Compound; Symmetry; Case; Method; Remark; Result
Pd5AgTe; P4/mmm; -; Boltzmann equation in the hybrid HSE06; "without scattering by electrons; metallic, and in good metals electrons carry most of the heat; the lattice part leaves out scattering by electrons, so may be too high"; "r²SCAN Wiedemann-Franz electronic thermal conductivity κel at room temperature 77.00 W/(m K); κL,max/κL,min (HSE06, 300 K) 1.17; smallest principal value of the lattice thermal conductivity tensor at room temperature (HSE06) 2.44 W/(m K); direction-averaged lattice thermal conductivity κ_lat at room temperature from the HSE06 phonon BTE 2.57 W/(m K)"
CuHg2BS4; I-4; -; r2SCAN+D4; -; ΔEf -0.32 eV atom⁻¹
CsSbO3; R-3; -; HSE06+D3; -; ΔEf -1.64 eV atom⁻¹
Cu2BeSiTe4; I-42m; temperature: 300, grain: 20, mass of: Be, mass: 112.4; Boltzmann equation in r2SCAN+rVV10, with Be's mass set to 112.4; -; "average lattice thermal conductivity at room temperature (BTE, r2SCAN) with the atomic mass of one element changed 10.01 W/(m K); maximum directional κL at room temperature from the r2SCAN phonon Boltzmann transport equation with one element's mass modified 10.49 W/(m K); minimum over directions of the lattice thermal conductivity κl at room temperature from r2SCAN Boltzmann transport with mass substitution on one element 9.05 W/(m K); κL,max/κL,min at room temperature (r²SCAN, BTE, mass of one element modified) 1.16; direction-averaged κL at room temperature without isotope scattering (r2SCAN phonon BTE, modified atomic mass for one element) 10.24 W/(m K); r²SCAN BTE mode-averaged phonon linewidth normalized by frequency at room temperature with mass substitution on one element 0.92 %"
SrCu2As2; I4/mmm; -; DFT-r2SCAN; -; "theoretical density 6.39 g/cc; decomposition energy ΔEd (compound minus competing phases) 11 meV per atom; cohesive energy of the solid 3.66 eV atom⁻¹; density of states at the Fermi level 0.35 per eV per atom"
Bi3InTa4O16; P1; -; DFT-r2SCAN; -; maximum directional lattice thermal conductivity at room temperature from the Boltzmann transport equation with r2SCAN 1.87 W/(m K)
MgGeAs2; I-42d; temperature: 900, carriers: electrons, doping: 19; DFT-r2SCAN; -; "polar optical phonon (POP) fraction of intrinsic electron scattering at 900 K 82 %; electron POP scattering rate at 900 K (undoped crystal) 66.9 per ps; n-type electrical conductivity from AMSET at a carrier density of 10¹⁹ cm⁻³ and T = 900 K 51 S/cm; conduction-band deformation potential 3.1 eV; optical dielectric constant (AMSET input) 9.9"
CsLiCrO4; P21/c; -; DFT-r2SCAN; -; incompressibility 30 GPa
SrNdCrO4; I4mm; -; DFT-HSE06; 4f levels left out; calculated band gap 3.80 eV
Nb2GaC MAX phase; P63/mmc; -; phonons alone in r2SCAN, at 300 K; -; "electronic mean free path ℓ at room temperature 6.0 nm; intrinsic (phonon-limited) resistivity ρ at room temperature 23.64 micro-ohm cm"
RuAsTe; P21/c; -; DFT-r2SCAN; -; electronic part of the relative permittivity at the r²SCAN level 18.07
Sc3N2 (0001); R-3m; -; DFT-r2SCAN; -; surface formation energy 1.30 J m⁻²
AgAlTeS; Cc; -; r2SCAN+rVV10; -; volume 25.2 Å3/atom
Co4Ni7Cu; P-3m1; -; DFT-r2SCAN; -; ΔEf 0.01 eV atom⁻¹
La4In2O (112); I4/mmm; -; DFT-PBEsol; -; surface formation energy 0.81 J m⁻²
Mn10Ge3Si3; P-62m; -; DFT-r2SCAN; -; volume 13.3 Å3/atom
Sn3GeO5; P21; -; r2SCANh; -; "calculated Eg (direct) 2.72 eV; calculated fundamental gap including spin–orbit effects 2.38 eV; theoretical density 5.72 g/cc; decomposition energy ΔEd (compound minus competing phases) 103 meV per atom"
Na8Cu5O10; Cm; -; DFT-r2SCAN; -; volume 13.0 Å3/atom
Ta8Os (0001); R-3; -; r2SCAN+rVV10; -; work function Φ 3.84 eV
Cu2B2SeS3; C2; -; DFT-r2SCAN; -; "theoretical density 4.57 g/cc; decomposition energy ΔEd (compound minus competing phases) 21 meV per atom; cohesive energy of the solid 4.32 eV atom⁻¹"
GeSi7; P-43m; -; DFT-HSE06; -; "calculated Eg (direct) 0.96 eV; calculated fundamental gap including spin–orbit effects 0.93 eV"
Ba3Ga4O9; P-1; -; r2SCAN0; -; total (electronic + ionic) dielectric constant 9.6
Co2TiSi; Fm-3m; -; time-dependent r2SCAN; -; energy loss at the strongest EEL peak by time-dependent density functional theory 21.3 eV
In2Sb2C4N2H16S7; C2/c; -; DFT-HSE06; -; calculated band gap 3.66 eV